Computed values

At the r²SCAN level, Au<sub>2</sub>Cu<sub>2</sub>SnBi [I4mm] shows a DOS within ~0.4 eV of E<sub>F</sub> of 0.334 states/eV per atom. According to WC, substitutional Bi on the Sn site (site 1 of 2) in SnGe<sub>4</sub> [Cm] (1 in 6) has a DOS within ~0.4 eV of E<sub>F</sub> of 0.151 states/eV per atom. At the vdW-DF-C09 level, Lu<sub>4</sub>PdAuCu<sub>2</sub> [Pm] shows a DOS within ~0.4 eV of E<sub>F</sub> of 0.658 states/eV per atom. At the HSE level, substitutional S on the Te site (site 4 of 4) in PtPd<sub>3</sub>Te<sub>8</sub> [P-3m1] (12.5% S) shows a DOS within ~0.4 eV of E<sub>F</sub> of 0.349 states/eV per atom. According to r²SCAN, a neutral Ag-site vacancy (next to 12 Ag) in Ag<sub>4</sub>Cu<sub>3</sub> [R-3m] (28-atom cell) has a DOS within ~0.4 eV of E<sub>F</sub> of 0.266 states/eV per atom. At the r2SCAN+SOC level, In<sub>4</sub>GaAlSb<sub>6</sub> [Pmm2] (remark: doubtful) shows a DOS within ~0.4 eV of E<sub>F</sub> of 0.432 states/eV per atom. According to HSE, Ni substituting for Si in Ca2Ir3Si [R-3m] (1 in 4) has a DOS within ~0.4 eV of E<sub>F</sub> of 0.409 states/eV per atom. According to r²SCAN, substitutional Cu on the Al site (11-fold site) in δ-Pd<sub>2</sub>Al<sub>3</sub> [P-3m1] (16.7% Cu) has a DOS within ~0.4 eV of E<sub>F</sub> of 0.334 states/eV per atom. At the r2SCAN+rVV10 level, the neutral O interstitial in CoPd<sub>6</sub>Zn [P4/mmm] (32-atom cell) shows a DOS within ~0.4 eV of E<sub>F</sub> of 0.837 states/eV per atom, an electron spin polarization in an energy window around E<sub>F</sub> of -25.40 % and a largest local magnetic moment (spin contribution) of 2.322 μ_B. According to r2SCAN+SOC, MgNi4Ga3 [R-3m] has a DOS within ~0.4 eV of E<sub>F</sub> of 0.466 states/eV per atom. At the BEEF-vdW level, a neutral Pd-on-Sc antisite in ScPd4CuGa2 [P4/mmm] (32-atom cell) shows a DOS within ~0.4 eV of E<sub>F</sub> of 0.468 states/eV per atom. According to optB86b-vdW, substitutional As on the Sn site in SrIr<sub>2</sub>SnSb [P4/nmm] (25% As) has a DOS within ~0.4 eV of E<sub>F</sub> of 0.578 states/eV per atom. At the LDA level, substitutional P on the C site (site 1 of 6) in Ge<sub>7</sub>Si<sub>3</sub>C<sub>6</sub> [Cm] (16.7% P) shows a DOS within ~0.4 eV of E<sub>F</sub> of 0.176 states/eV per atom. According to v2-sregTM, substitutional N on the C site (next to 3 Mo and 1 W) in W<sub>2</sub>MoSiC<sub>4</sub> [P3m1] (1 in 16) has a DOS within ~0.4 eV of E<sub>F</sub> of 0.469 states/eV per atom. According to GGA-PBEsol, substitutional Ti on the Hf site in HfTaN<sub>2</sub> [P-3m1] (1 in 9) has a DOS within ~0.4 eV of E<sub>F</sub> of 0.425 states/eV per atom. According to r²SCAN, substitutional Si on the Ga site in NiGaSn [F-43m] (1 in 8) has a DOS within ~0.4 eV of E<sub>F</sub> of 0.328 states/eV per atom. According to rVV10, MoVSe<sub>4</sub> [P-6m2] has a DOS within ~0.4 eV of E<sub>F</sub> of 0.265 states/eV per atom, an electron spin polarization in an energy window around E<sub>F</sub> of -30.94 % and a largest local magnetic moment (spin contribution) of 0.877 μ_B. At the HISS level, MoPd<sub>12</sub> [Im-3] shows a DOS within ~0.4 eV of E<sub>F</sub> of 0.599 states/eV per atom. According to LDA, substitutional Si on the Cu site in tetragonal SrCuO<sub>2</sub> (25% Si) has a DOS within ~0.4 eV of E<sub>F</sub> of 0.452 states/eV per atom. According to GGA-PBEsol, NbPt [Pmma] has a DOS within ~0.4 eV of E<sub>F</sub> of 0.802 states/eV per atom. According to rMS-RPBEl, In<sub>12</sub>SnBi<sub>3</sub> [P4/mmm] (remark: doubtful) has a DOS within ~0.4 eV of E<sub>F</sub> of 0.460 states/eV per atom. According to GGA-PBEsol, Si<sub>6</sub>CGe<sub>5</sub> [Pm] has a DOS within ~0.4 eV of E<sub>F</sub> of 0.100 states/eV per atom. At the r2SCAN+SOC level, Zr<sub>2</sub>TaNbTe<sub>8</sub> [P-3m1] shows a DOS within ~0.4 eV of E<sub>F</sub> of 0.477 states/eV per atom. According to optB88-vdW, substitutional Co on the Cu site (8-fold site) in CuFeSb [R3m] (1 in 8) has a DOS within ~0.4 eV of E<sub>F</sub> of 0.650 states/eV per atom, an electron spin polarization in an energy window around E<sub>F</sub> of -14.53 % and a largest local magnetic moment (spin contribution) of 2.586 μ_B.